First-principles data

rev-vdW-DF2 gives the reaction MoOF4* → MoOF3* + F* on Mo(110) precovered with 14.3 Zn per nm² (1.12 nm² cell) (remark: DFT didn't follow the whole path) a Mo-F bond length in the transition state (breaking bond) of 3.21 Å, a magnitude of the imaginary frequency at the transition state in the rigid-slab approximation of 23 cm^-1, a Bader charge on the adsorbate in the transition state (net) of -1.32 e and a zero-point vibrational energy correction to the forward reaction barrier of -0.03 eV.
PBE0-D3(BJ) on r2SCAN+rVV10 geometries predicts that the reaction Si-O + NH3 → Si-NH2 + H-O of one molecule with one Si-O bond in non-crystalline HfSiO4 (attack on Si bonded to 4 O, cleaving one typical 1.62 Å bond to O that bridges 2 Si at 133°) (remark: a learned potential made the glass; the search may have missed a lower form) has a theoretical Γ-point band gap of the product supercell of 6.51 eV.
DFT-HSE06 predicts that t-phase HfO2 (space group P42/nmc) with 6.25 cation% La and 6.25 cation% P (zero pressure, one Hf28La2P2O64 SQS) (remark: not checked against measurements; the tetragonal cell is distorted, and is tetragonal only on average) has a pseudocubic short-axis length of 5.114 Å, an intermediate-length cell edge in the pseudocubic setting of 5.123 Å and a largest pseudocubic lattice parameter of 5.207 Å.
HSE06-D3(BJ)//r2SCAN+rVV10 predicts that the reaction H2O(g) → OH* + H* (dissociative adsorption) at two neighbouring top atoms (bare C and bare C) on otherwise hydrogen-terminated diamond(111) (0.88 nm² supercell) (remark: not checked against measurements; a structure isn't fully relaxed; its electronic state is in doubt) has an adsorption energy before reaction (negative if bound) of -0.30 eV and a reaction energy with the separated reactants as the zero of energy, to the product of -3.41 eV.
rev-vdW-DF2 gives the reaction CH3OH* → CH3O* + H* on Ru(0001) precovered with 5.9 C2H5 per nm² (1.02 nm² cell) (remark: this method missed its lab check on clean surfaces' barriers; it binds differently on the clean surface) a ΔEa,app (covered − clean), with gas-phase reference states of 0.54 eV.
PBEsol on HSE06 geometries predicts that Mg_Hf-Ta_Hf in HZO (HfZrO4) [Pc] (polar orthorhombic phase, Hf and Zr in alternate (001) planes, charge -2, spin 1/2, about C1 symmetry, nucleus: Mg with 6 O at 2.07 to 2.30 Å, part of the defect, 3.59 Å from the atom with the most spin) (remark: the sign means little, as η is near 1) has a ²⁵Mg quadrupolar coupling constant CQ of -4.79 MHz.
r2SCAN ΔSCF gives Sn_Zn in zincblende zinc sulfide (charge 0, atom: S with 3 Zn at 2.30 to 2.32 Å and 1 Sn at 2.69 Å, 2.7 Å from the defect) (remark: such values missed their lab check, which had only other elements) a binding-energy shift of the S 2p photoemission peak from its position in the defect-free material of -0.60 eV, an initial-state term of ΔEB(S 2p) (defective minus perfect crystal) of -0.39 eV and a final-state contribution to the S 2p core-level shift relative to the perfect crystal of -0.21 eV.
DFT-r2SCAN gives Sc_Si-Si_C in 4H-silicon carbide [P6_3mc] (minimum-energy configuration at every charge state) (remark: not checked against measurements) a lowest principal elastic dipole moment at charge +3 and EF = Ev (positive sign: defect expands the lattice) of 4.9 eV, an intermediate principal component of the defect elastic dipole in charge state +3, Fermi energy at the valence-band maximum, positive for a defect that expands the host of 18.5 eV and a largest elastic dipole eigenvalue at charge +3, Fermi energy at the valence-band maximum (positive if the lattice expands) of 25.2 eV.
LAK on r2SCAN geometries predicts that an O atom (bonded to 4 In; 2.79 Å from the defect) at an O vacancy holding two H (charge +2; as one H on metal and a hydroxyl; the missing O was bonded to 4 In; nearest metals In at 2.0 Å, In at 2.3 Å, In at 2.4 Å, In at 2.9 Å and In at 4.0 Å) in amorphous In2O3 (remark: such values missed their lab check; a learned potential made the glass) has a C_Q(¹⁷O) of 4.83 MHz.
LC-ωPBE-D3(BJ)/SMD//B3LYP-D4 with no outer waters gives inner-sphere complex formation in water ([Cr(H2O)6]³⁺ + Br⁻ ⇌ [CrBr(H2O)5]²⁺ + H2O) (remark: the same calculation in ωB97M-V/SMD missed its lab check; the method's mean absolute error on like measurements is 10.4 log units) a log stability constant (log₁₀ K) at 25 °C of 8.9.
BEEF-vdW on rev-vdW-DF2 geometries predicts that an ordered monolayer of the sulfonic acid C6H6O3S (R-SO3H → RSO3* + H*, R = phenyl, H* on a surface anion) on bare (100) surface of MgO (3.79 × 10¹⁴ molecules/cm², 2 per cell) (remark: not checked against measurements) has a per-molecule reaction energy ΔEr (from the uncoated surface and gaseous reactant, ΔEr < 0 favorable) of -2.11 eV.
DD-PBE0 on HSE06 geometries gives F_O-Va_O in zircon (ZrSiO4) (spin-1/2 center with charge -2, near-Cs symmetry) a total spin population on the F atoms of 0.00 electrons, a total spin population on the O atoms of 0.24 electrons, a total spin population on the Si atoms of 0.18 electrons and a total spin population on the Zr atoms of 0.59 electrons.